{"formula": "NiP2O6", "sg": "C2/c", "xc": "r²SCAN+U", "mean vibrational wavenumber of the Ni sublattice [cm^-1]": 223, "mean vibrational wavenumber of the P sublattice [cm^-1]": 641, "mean vibrational wavenumber of the O sublattice [cm^-1]": 545}
{"formula": "YAgTeS", "sg": "R-3m", "xc": "r²SCAN+rVV10", "mean vibrational wavenumber of the Ag sublattice [cm^-1]": 71, "mean vibrational wavenumber of the Y sublattice [cm^-1]": 134, "mean vibrational wavenumber of the Te sublattice [cm^-1]": 98, "mean vibrational wavenumber of the S sublattice [cm^-1]": 242}
{"formula": "Li2BeSiTe4", "sg": "I-4", "xc": "r²SCAN+rVV10", "mean vibrational wavenumber of the Li sublattice [cm^-1]": 304, "mean vibrational wavenumber of the Be sublattice [cm^-1]": 419, "mean vibrational wavenumber of the Si sublattice [cm^-1]": 326, "mean vibrational wavenumber of the Te sublattice [cm^-1]": 99}
{"formula": "SrInAs", "sg": "Pnma", "xc": "r²SCAN+rVV10", "mean vibrational wavenumber of the Sr sublattice [cm^-1]": 99, "mean vibrational wavenumber of the In sublattice [cm^-1]": 113, "mean vibrational wavenumber of the As sublattice [cm^-1]": 130}
{"formula": "β-Li3TaO4", "sg": "C2/c", "xc": "r2SCAN", "mean vibrational wavenumber of the Li sublattice [cm^-1]": 351, "mean vibrational wavenumber of the Ta sublattice [cm^-1]": 180, "mean vibrational wavenumber of the O sublattice [cm^-1]": 449}
{"formula": "orthorhombic SnBrCl", "sg": "Pnma", "xc": "r²SCAN+rVV10", "mean vibrational wavenumber of the Sn sublattice [cm^-1]": 79, "mean vibrational wavenumber of the Br sublattice [cm^-1]": 89, "mean vibrational wavenumber of the Cl sublattice [cm^-1]": 152}
{"formula": "monoclinic CdBiSe2I", "sg": "C2/m", "xc": "r²SCAN+rVV10", "mean vibrational wavenumber of the Bi sublattice [cm^-1]": 73, "mean vibrational wavenumber of the Cd sublattice [cm^-1]": 84, "mean vibrational wavenumber of the Se sublattice [cm^-1]": 134, "mean vibrational wavenumber of the I sublattice [cm^-1]": 75}
{"formula": "tetragonal ZnRb3H5", "sg": "I4/mcm", "xc": "r2SCAN", "mean vibrational wavenumber of the Rb sublattice [cm^-1]": 67, "mean vibrational wavenumber of the Zn sublattice [cm^-1]": 123, "mean vibrational wavenumber of the H sublattice [cm^-1]": 809}
{"formula": "cubic barium iron tantalate", "sg": "Fm-3m", "xc": "r²SCAN+U", "mean vibrational wavenumber of the Ba sublattice [cm^-1]": 116, "mean vibrational wavenumber of the Fe sublattice [cm^-1]": 226, "mean vibrational wavenumber of the Ta sublattice [cm^-1]": 180, "mean vibrational wavenumber of the O sublattice [cm^-1]": 392}
{"formula": "monoclinic Cu3AgF6", "sg": "C2/m", "xc": "r2SCAN", "mean vibrational wavenumber of the Ag sublattice [cm^-1]": 74, "mean vibrational wavenumber of the Cu sublattice [cm^-1]": 182, "mean vibrational wavenumber of the F sublattice [cm^-1]": 247}
{"formula": "SmRuSi", "sg": "P4/nmm", "xc": "r2SCAN", "mean vibrational wavenumber of the Sm sublattice [cm^-1]": 96, "mean vibrational wavenumber of the Ru sublattice [cm^-1]": 179, "mean vibrational wavenumber of the Si sublattice [cm^-1]": 303}
{"formula": "marcasite-type sodium hyperoxide", "xc": "r2SCAN", "mean vibrational wavenumber of the Na sublattice [cm^-1]": 188, "mean vibrational wavenumber of the O sublattice [cm^-1]": 352}